First-principles data

| Formula | Case | Method | Remark | Interatomic distance between bonded O atoms [Å] | O–Si(surf) bond length [Å] | Vertical distance above the highest heavy atom of the adsorbate-free surface [Å] |
|---|---|---|---|---|---|---|
| α-cristobalite SiO2(101) surface with 2.4 OSi(CH3)3 and 2.4 OH groups per nm² | O atom (in O3; bonded to O, and to Si of the surface) of reacted O3 (turned into CH3O3 (with CH3 from the slab, on Si)), surface coverage 0.61 nm⁻² | r2SCAN+rVV10 | one of several forms of this termination; other products may be lower | 1.47 | 1.69 | -0.2 |